| Formula | Space group | System | Theory | Remark | Result |
|---|---|---|---|---|---|
| Si–N bond-breaking reaction between HF2⁻ and a cluster mimicking silicon nitride (SiH(OH)2-NHSiH3) under aqueous conditions | - | 3 further explicit waters, etchant at 1 mol/L, associative path | ωB97M-V/SMD//B3LYP-D4 | this method missed its lab check; the change with temperature is unreliable; ωB97M-V's Si-N barriers are far below those from measured etch rates | effective activation Gibbs energy at 80 °C (maximum rise above the lowest preceding minimum, reactants included) 68.3 kJ mol⁻¹; log₁₀(k_TST/s⁻¹) per bond (80 °C, [etchant] = 1 M) 2.8 |
| Cl substituting for Si at the coincidence interface of Si-terminated CoSi2(111) with N-terminated wurtzite AlN(000-1) | - | substituting for Si 1.5 Å from the interface plane, one solute atom per 1.10 nm², matched at 9:13 surface cells, rotated by 13.9°, AlN strained by 0.7% and 0.7% | DFT (r2SCAN) | not checked against measurements; an idealized interface, with no sites tried inside the AlN; may not be fully relaxed | segregation energy relative to a substitutional site in bulk CoSi2 (negative = favorable segregation) -2.00 eV |
| amorphous In-Ga-Zn oxide (In:Ga:Zn = 2:1:1) | - | O atom (bonded to 1 In, 2 Ga and 1 Zn; to 1 In and 2 Ga without the defect; 3.40 Å from the defect) at an O vacancy (charge +2; the missing O was bonded to 2 Ga and 1 Zn; nearest metals Zn at 2.0 Å, Ga at 2.2 Å, Ga at 2.3 Å, Ga at 2.5 Å and Ga at 3.3 Å) | DFT (r2SCAN) | not checked against measurements; a learned potential made the glass; without the cell's charged background, about 0.2 eV higher per unit of positive charge; with the core hole its sign may differ | initial-state O 1s core-level shift (CLS) from the mean O binding energy in the defect-free film 0.05 eV; initial-state ΔBE(O 1s) vs. the same atom without the defect 0.21 eV |
| gas-phase reaction SiH3(NsBu2) + H2O → SiH2(NsBu2)(OH) + H2 | - | - | PBE0-D3(BJ) | not checked against measurements; the barrier from the reactants' complex may be much higher | enthalpy of activation at 298 K (one step, relative to separated reactants) 121.8 kJ mol⁻¹; S(TS) − ΣS(separated reactants) at 298 K and 1 bar, one step -164 J/(mol K) |
| non-crystalline Si3N4 with 4.3 surface NH2 and 4.3 surface NH per square nanometer | - | reaction [C2H3O2]* + RuCpEt(CO)2 → [C2H3O2]Ru(C5H5)Et(CO)* + CO (RuCpEt(CO)2 = dicarbonyl(cyclopentadienyl)(ethyl)ruthenium) at a full inhibitor layer of acetic acid (bound by AcOH + NH2* → C2H3O2* + NH3; 4.3 per nm²), less one molecule per cell,, 1.16 nm² cell | optB88-vdW//r²SCAN+rVV10 | not checked against measurements; an unconfirmed saddle; its edge-sharing tetrahedra may be unusually reactive; one patch of a glass that a learned potential made; the slab has a lower form | ΔE_TS (vs. separated reactants) 1.49 eV; E_a from the adsorbed state 2.52 eV |
| a-In–Ga–Zn–O with cation ratio In:Ga:Zn = 4:1:1 | - | In atom (with a share of the trapped electrons; neighbours O at 2.23, 2.31, 2.33, 2.33 and 2.41 Å; nearest metal In at 2.94 Å; 1.62 Å from the defect) at an O vacancy (charge 0; the missing O was bonded to 2 In and 1 Ga; nearest metals In at 1.6 Å, In at 1.8 Å, Ga at 2.8 Å, In at 3.2 Å and In at 3.9 Å) | LAK on r²SCAN geometries | such values missed their lab check, which had only other elements; a learned potential made the glass; includes a lasting rearrangement of the glass; the sign means little, as η is near 1 | C_Q(¹¹⁵In) -213 MHz; EFG asymmetry parameter η 0.98 |
| GaAl7N8 | Cm | Co(Ga) defect, an ordered alloy | DD-RSH-CAM | less sure for a partly filled d or f shell; this method missed its lab check | (0/+1) charge transition level above the VBM 0.46 eV; (0/+1) charge transition level below the CBM 5.52 eV; (−1/0) charge transition level above the VBM 2.45 eV; (−1/0) charge transition level below the CBM 3.53 eV |
| RuTi | Pm-3m | Cu migration by the vacancy mechanism, on Ru's site, paired with a vacancy of Ru | DFT (r2SCAN) | this method missed its lab check; an upper bound | E_a for diffusion at constant c_v 4.02 eV |
| zinc blende gallium arsenide | - | V(Ga) defect, charge -2, spin 1/2, about C3v symmetry, nucleus: Ga with 4 As at 2.45 to 2.48 Å, 2.45 Å from the atom with the most spin, mean of 3 alike | r²SCAN on HSE06 geometries | sensitive to the k-mesh; the isotropic part lacks core polarization; in a test radical the isotropic part was over 25% off the all-electron value | A_iso(⁶⁹Ga) -27.3 MHz; anisotropic part (A∥ − a_iso)/2 of the ⁶⁹Ga hyperfine interaction 4.00 MHz |
| gas-phase reaction GaCl3(NMe3) → GaCl3 + NMe3 | - | - | a collision-limit estimate on ωB97M(2)//PBE0-D3(BJ) | not checked against measurements | log10 of the upper-bound first-order rate constant (s⁻¹) in the high-pressure limit at 200 °C 0.5; log10 of the upper-bound first-order rate constant (s⁻¹) in the high-pressure limit at 300 °C 3.7; log10 of the upper-bound first-order rate constant (s⁻¹) in the high-pressure limit at 400 °C 5.9 |
| monoclinic HfO2 | P21/c | F on O's site next to interstitial H, charge 0, on the O site with 3 Hf at 2.04 to 2.14 Å, atom: O with 4 Hf at 2.07 to 2.27 Å, 3.9 Å from the defect | PBEsol ΔSCF on r²SCAN geometries | such values missed their lab check | O 1s BE shift referenced to the same crystallographic site in the pristine host 0.26 eV; O 1s BE shift referenced to the mean over O sites in the pristine host 0.50 eV |
| bare Ru(0001) surface | - | (1,3-cyclohexadiene)(p-cymene)ruthenium adsorbed on a full inhibitor layer of aniline (bound by aniline → C6H6N* + ½ H2; 1.9 per nm²), less one molecule per cell,, 1.57 nm² cell | optB88-vdW//r²SCAN+rVV10 | not checked against measurements; crowded by its periodic images | molecular E_ads, negative for exothermic adsorption -2.13 eV |